First-principles data

| crystal | symmetry | case | method | remark | result |
|---|---|---|---|---|---|
| c-BN | - | diffusion of interstitial Cu, path: the lowest for long-range travel, charge +1 | DFT (r2SCAN) | not checked against measurements | diffusion barrier at -1.5% volume change under isotropic (hydrostatic) strain 0.454 eV; diffusion barrier at +1.5% volume change under isotropic (hydrostatic) strain 0.545 eV; lowest migration barrier over all orientations under -2% biaxial strain in the (001) plane 0.414 eV; lowest migration barrier over all orientations under +2% biaxial strain in the (001) plane 0.601 eV; migration energy at -1% strain under uniaxial stress along [110], most favorable orientation 0.442 eV; migration energy at +1% strain under uniaxial stress along [110], most favorable orientation 0.494 eV |
| rutile SnO2 | P42/mnm | In migration by the interstitial mechanism, path: the lowest for long-range travel along one line, charge +3 | DFT (r2SCAN) | a rival form or path lies close; not checked against measurements | diffusion barrier at -1.5% volume change under isotropic (hydrostatic) strain 0.386 eV; diffusion barrier at +1.5% volume change under isotropic (hydrostatic) strain 0.375 eV; hopping barrier for (001) biaxial strain of -2% 0.417 eV; hopping barrier for (001) biaxial strain of +2% 0.335 eV; migration energy at -1% strain under uniaxial stress along [100], most favorable orientation 0.455 eV; migration energy at +1% strain under uniaxial stress along [100], most favorable orientation 0.447 eV |
| bcc Mo | - | Mo diffusion via vacancies, path: a nearest-neighbour hop | DFT-PBEsol | this method missed its lab check | diffusion barrier at -1.5% volume change under isotropic (hydrostatic) strain 1.285 eV; diffusion barrier at +1.5% volume change under isotropic (hydrostatic) strain 1.289 eV; lowest migration barrier over all orientations under -2% biaxial strain in the (110) plane 1.167 eV; lowest migration barrier over all orientations under +2% biaxial strain in the (110) plane 1.174 eV; migration energy at -1% strain under uniaxial stress along [100], most favorable orientation 1.280 eV; migration energy at +1% strain under uniaxial stress along [100], most favorable orientation 1.282 eV |
| periclase (MgO) | - | diffusion of interstitial H, path: the lowest for long-range travel, charge -1 | DFT (r2SCAN) | not checked against measurements | diffusion barrier at -1.5% volume change under isotropic (hydrostatic) strain 0.976 eV; diffusion barrier at +1.5% volume change under isotropic (hydrostatic) strain 0.872 eV; lowest migration barrier over all orientations under -2% biaxial strain in the (001) plane 0.792 eV; lowest migration barrier over all orientations under +2% biaxial strain in the (001) plane 0.560 eV; migration energy at -1% strain under uniaxial stress along [110], most favorable orientation 0.904 eV; migration energy at +1% strain under uniaxial stress along [110], most favorable orientation 0.772 eV |
| Rh | Fm3̄m, cubic | vacancy-assisted diffusion of substitutional Co on Rh sites, path: the lowest for long-range travel | DFT-PBEsol | this method missed its lab check | diffusion barrier at -1.5% volume change under isotropic (hydrostatic) strain 1.739 eV; diffusion barrier at +1.5% volume change under isotropic (hydrostatic) strain 1.621 eV; lowest migration barrier over all orientations under -2% biaxial strain in the (111) plane 1.762 eV; lowest migration barrier over all orientations under +2% biaxial strain in the (111) plane 1.521 eV; migration energy at -1% strain under uniaxial stress along [100], most favorable orientation 1.653 eV; migration energy at +1% strain under uniaxial stress along [100], most favorable orientation 1.574 eV |
| face-centered cubic Pt | - | vacancy-assisted diffusion of substitutional W on Pt sites, path: the lowest for long-range travel | DFT-PBEsol | a rival form or path lies close; this method missed its lab check | diffusion barrier at -1.5% volume change under isotropic (hydrostatic) strain 3.110 eV; diffusion barrier at +1.5% volume change under isotropic (hydrostatic) strain 2.922 eV; lowest migration barrier over all orientations under -2% biaxial strain in the (111) plane 2.946 eV; migration energy at -1% strain under uniaxial stress along [100], most favorable orientation 2.970 eV; migration energy at +1% strain under uniaxial stress along [100], most favorable orientation 2.893 eV |
| monoclinic HfO₂ | - | diffusion of interstitial Si, path: the lowest for long-range travel within one plane, charge +4 | DFT (r2SCAN) | not checked against measurements | diffusion barrier at -1.5% volume change under isotropic (hydrostatic) strain 2.263 eV; diffusion barrier at +1.5% volume change under isotropic (hydrostatic) strain 2.446 eV; hopping barrier for (001) biaxial strain of -2% 2.522 eV; hopping barrier for (001) biaxial strain of +2% 2.159 eV; migration energy at -1% strain under uniaxial stress along [100] 2.219 eV; migration energy at +1% strain under uniaxial stress along [100] 2.503 eV |
| diamond-cubic Ge | - | diffusion of interstitial Zn, path: the lowest for long-range travel, charge +2 | DFT (r2SCAN) | this method missed its lab check | diffusion barrier at -1.5% volume change under isotropic (hydrostatic) strain 0.194 eV; diffusion barrier at +1.5% volume change under isotropic (hydrostatic) strain 0.141 eV; lowest migration barrier over all orientations under -2% biaxial strain in the (001) plane 0.219 eV; lowest migration barrier over all orientations under +2% biaxial strain in the (001) plane 0.129 eV; migration energy at -1% strain under uniaxial stress along [110], most favorable orientation 0.175 eV; migration energy at +1% strain under uniaxial stress along [110], most favorable orientation 0.153 eV |
| C | Fd-3m | Ni migration by the interstitial mechanism, path: the lowest for long-range travel, charge 0 | DFT (r2SCAN) | this method missed its lab check | diffusion barrier at -1.5% volume change under isotropic (hydrostatic) strain 0.352 eV; diffusion barrier at +1.5% volume change under isotropic (hydrostatic) strain 0.481 eV; lowest migration barrier over all orientations under -2% biaxial strain in the (001) plane 0.252 eV; lowest migration barrier over all orientations under +2% biaxial strain in the (001) plane 0.556 eV; migration energy at -1% strain under uniaxial stress along [110], most favorable orientation 0.318 eV; migration energy at +1% strain under uniaxial stress along [110], most favorable orientation 0.381 eV |
| ZrSiO4 | I41/amd | Cu migration by the interstitial mechanism, path: the lowest for long-range travel along one line, charge +1 | DFT (r2SCAN) | not checked against measurements | diffusion barrier at -1.5% volume change under isotropic (hydrostatic) strain 0.050 eV; diffusion barrier at +1.5% volume change under isotropic (hydrostatic) strain 0.038 eV; hopping barrier for (001) biaxial strain of -2% 0.067 eV; hopping barrier for (001) biaxial strain of +2% 0.021 eV; migration energy at -1% strain under uniaxial stress along [100], most favorable orientation 0.049 eV; migration energy at +1% strain under uniaxial stress along [100], most favorable orientation 0.036 eV |
| rock-salt TiN | Fm3̄m, cubic | vacancy-assisted diffusion of substitutional P on N sites, path: the lowest for long-range travel | DFT-PBEsol | a rival form or path lies close; not checked against measurements | diffusion barrier at -1.5% volume change under isotropic (hydrostatic) strain 3.726 eV; diffusion barrier at +1.5% volume change under isotropic (hydrostatic) strain 3.367 eV; lowest migration barrier over all orientations under -2% biaxial strain in the (001) plane 3.751 eV; lowest migration barrier over all orientations under +2% biaxial strain in the (001) plane 2.970 eV; migration energy at -1% strain under uniaxial stress along [100], most favorable orientation 3.530 eV; migration energy at +1% strain under uniaxial stress along [100], most favorable orientation 3.422 eV |
| diamond cubic Si | - | diffusion of interstitial H, path: the lowest for long-range travel, charge +1 | DFT (r2SCAN) | this method missed its lab check | diffusion barrier at -1.5% volume change under isotropic (hydrostatic) strain 0.432 eV; diffusion barrier at +1.5% volume change under isotropic (hydrostatic) strain 0.527 eV; lowest migration barrier over all orientations under -2% biaxial strain in the (001) plane 0.388 eV; lowest migration barrier over all orientations under +2% biaxial strain in the (001) plane 0.541 eV; migration energy at -1% strain under uniaxial stress along [110], most favorable orientation 0.469 eV; migration energy at +1% strain under uniaxial stress along [110], most favorable orientation 0.502 eV |
| face-centered cubic Ag | - | vacancy-assisted diffusion of substitutional Ni on Ag sites, path: the lowest for long-range travel | DFT-PBEsol | a rival form or path lies close; this method missed its lab check | diffusion barrier at -1.5% volume change under isotropic (hydrostatic) strain 1.057 eV; diffusion barrier at +1.5% volume change under isotropic (hydrostatic) strain 0.985 eV; lowest migration barrier over all orientations under -2% biaxial strain in the (111) plane 1.038 eV; lowest migration barrier over all orientations under +2% biaxial strain in the (111) plane 0.948 eV; migration energy at -1% strain under uniaxial stress along [100], most favorable orientation 0.999 eV; migration energy at +1% strain under uniaxial stress along [100], most favorable orientation 0.969 eV |
| cubic In₂O₃ | - | diffusion of interstitial Ge, path: the lowest for long-range travel, charge +2 | DFT (r2SCAN) | a rival form or path lies close; not checked against measurements | diffusion barrier at -1.5% volume change under isotropic (hydrostatic) strain 1.014 eV; diffusion barrier at +1.5% volume change under isotropic (hydrostatic) strain 0.901 eV; migration energy at -1% strain under uniaxial stress along [110], most favorable orientation 0.964 eV; migration energy at +1% strain under uniaxial stress along [110], most favorable orientation 0.896 eV |
| ordered Hf₀.₅Zr₀.₅O₂ | Pc, monoclinic | diffusion of interstitial Ta, an ordered alloy, path: the lowest for long-range travel along one line, charge +2 | DFT (r2SCAN) | a rival form or path lies close; the supercell may bias an open shell's anisotropy; not checked against measurements | diffusion barrier at -1.5% volume change under isotropic (hydrostatic) strain 2.636 eV; diffusion barrier at +1.5% volume change under isotropic (hydrostatic) strain 2.486 eV; hopping barrier for (001) biaxial strain of -2% 2.627 eV; migration energy at -1% strain under uniaxial stress along [100] 2.665 eV; migration energy at +1% strain under uniaxial stress along [100] 2.477 eV |
| MnP-type NiSi | Pnma, orthorhombic | vacancy-assisted diffusion of substitutional P on Si sites, path: the lowest for long-range travel | DFT-PBEsol | a rival form or path lies close; not checked against measurements | diffusion barrier at -1.5% volume change under isotropic (hydrostatic) strain 1.688 eV; diffusion barrier at +1.5% volume change under isotropic (hydrostatic) strain 1.507 eV; hopping barrier for (001) biaxial strain of -2% 1.724 eV; hopping barrier for (001) biaxial strain of +2% 1.415 eV; migration energy at -1% strain under uniaxial stress along [100] 1.651 eV; migration energy at +1% strain under uniaxial stress along [100] 1.538 eV |
| Cu | Fm3̄m, cubic | vacancy-assisted diffusion of substitutional Cr on Cu sites, path: the lowest for long-range travel | DFT-PBEsol | a rival form or path lies close; this method missed its lab check | diffusion barrier at -1.5% volume change under isotropic (hydrostatic) strain 0.762 eV; diffusion barrier at +1.5% volume change under isotropic (hydrostatic) strain 0.713 eV; lowest migration barrier over all orientations under -2% biaxial strain in the (111) plane 0.776 eV; lowest migration barrier over all orientations under +2% biaxial strain in the (111) plane 0.707 eV; migration energy at -1% strain under uniaxial stress along [100], most favorable orientation 0.707 eV; migration energy at +1% strain under uniaxial stress along [100], most favorable orientation 0.686 eV |
| CuAu-I ordered In₀.₅Ga₀.₅As | - | diffusion of interstitial Cr, an ordered alloy, path: the lowest for long-range travel within one plane, charge +1 | DFT (r2SCAN) | a rival form or path lies close; not checked against measurements | diffusion barrier at -1.5% volume change under isotropic (hydrostatic) strain 0.404 eV; diffusion barrier at +1.5% volume change under isotropic (hydrostatic) strain 0.343 eV; hopping barrier for (001) biaxial strain of -2% 0.425 eV; hopping barrier for (001) biaxial strain of +2% 0.325 eV; lowest migration barrier over all orientations with uniaxial stress along tetragonal [100] giving -1% strain 0.380 eV; lowest migration barrier over all orientations with uniaxial stress along tetragonal [100] giving +1% strain 0.353 eV |
| HfSiO4 | I41/amd | B migration by the interstitial mechanism, path: the lowest for long-range travel along one line, charge -1 | DFT (r2SCAN) | a rival form or path lies close; a doubtful electronic state; not checked against measurements | diffusion barrier at -1.5% volume change under isotropic (hydrostatic) strain 1.132 eV; diffusion barrier at +1.5% volume change under isotropic (hydrostatic) strain 1.477 eV; hopping barrier for (001) biaxial strain of -2% 0.866 eV; hopping barrier for (001) biaxial strain of +2% 1.657 eV; migration energy at -1% strain under uniaxial stress along [100], most favorable orientation 1.185 eV; migration energy at +1% strain under uniaxial stress along [100], most favorable orientation 1.379 eV |
| wurtzite GaN | P63mc | Na migration by the interstitial mechanism, path: the lowest for long-range travel along one line, charge +1 | DFT (r2SCAN) | a rival form or path lies close; not checked against measurements | diffusion barrier at -1.5% volume change under isotropic (hydrostatic) strain 2.546 eV; diffusion barrier at +1.5% volume change under isotropic (hydrostatic) strain 2.370 eV; hopping barrier for (001) biaxial strain of -2% 2.884 eV; hopping barrier for (001) biaxial strain of +2% 2.063 eV; migration energy at -1% strain under uniaxial stress along [100] 2.526 eV; migration energy at +1% strain under uniaxial stress along [100] 2.387 eV |
| zinc-blende ZnS | - | vacancy-assisted diffusion of substitutional O on S sites, path: the lowest for long-range travel, charge +2 | DFT (r2SCAN) | not checked against measurements | diffusion barrier at -1.5% volume change under isotropic (hydrostatic) strain 1.956 eV; diffusion barrier at +1.5% volume change under isotropic (hydrostatic) strain 1.772 eV; lowest migration barrier over all orientations under -2% biaxial strain in the (001) plane 1.879 eV; lowest migration barrier over all orientations under +2% biaxial strain in the (001) plane 1.739 eV; migration energy at -1% strain under uniaxial stress along [110], most favorable orientation 1.868 eV; migration energy at +1% strain under uniaxial stress along [110], most favorable orientation 1.831 eV |
| hexagonal La₂O₃ | - | diffusion of interstitial Zn, path: the lowest for long-range travel within one plane, charge 0 | DFT (r2SCAN) | not checked against measurements | diffusion barrier at -1.5% volume change under isotropic (hydrostatic) strain 1.267 eV; diffusion barrier at +1.5% volume change under isotropic (hydrostatic) strain 0.765 eV; hopping barrier for (001) biaxial strain of +2% 1.258 eV; migration energy at -1% strain under uniaxial stress along [100], most favorable orientation 0.905 eV; migration energy at +1% strain under uniaxial stress along [100], most favorable orientation 0.979 eV |
| hcp Ru | P6₃/mmc, hexagonal | diffusion of interstitial C, path: the lowest for long-range travel along one line | DFT-PBEsol | a rival form or path lies close; this method missed its lab check | diffusion barrier at -1.5% volume change under isotropic (hydrostatic) strain 1.666 eV; diffusion barrier at +1.5% volume change under isotropic (hydrostatic) strain 1.531 eV; hopping barrier for (001) biaxial strain of -2% 2.219 eV; hopping barrier for (001) biaxial strain of +2% 1.101 eV; migration energy at -1% strain under uniaxial stress along [100] 1.691 eV; migration energy at +1% strain under uniaxial stress along [100] 1.489 eV |
| α-Ti | - | vacancy-assisted diffusion of substitutional Ag on Ti sites, path: the lowest for long-range travel within one plane | DFT-PBEsol | a rival form or path lies close; this method missed its lab check | diffusion barrier at -1.5% volume change under isotropic (hydrostatic) strain 0.726 eV; diffusion barrier at +1.5% volume change under isotropic (hydrostatic) strain 0.710 eV; hopping barrier for (001) biaxial strain of -2% 0.760 eV; hopping barrier for (001) biaxial strain of +2% 0.619 eV; migration energy at -1% strain under uniaxial stress along [100], most favorable orientation 0.657 eV; migration energy at +1% strain under uniaxial stress along [100], most favorable orientation 0.689 eV |